Calculated properties

compound & functional & result \\
\hline
TiN gate on 2.9-nm-thick HfO$_{2}$ and 0.4-nm-thick SiO$_{2}$ with a capping plane containing 1 Al and 1 Y atoms and a contact plane containing 1 Pd and 1 Ru atoms & drift-diffusion with the PBEsol/HSE06 barrier & threshold voltage 0.356 V; channel charge 5.43 10¹²/cm² \\
TiC/HfO$_{2}$ (2.1 nm)/SiO$_{2}$ (0.7 nm) gate stack with 3 C in the oxygen plane and 3 Hf plus 1 Ta in the contact plane & PBE & threshold voltage 0.346 V; log10 of the gate leakage -5.50 A/cm²; channel charge 4.98 10¹²/cm²; effective work function 4.55 eV; work of separation 8.79 J/m² \\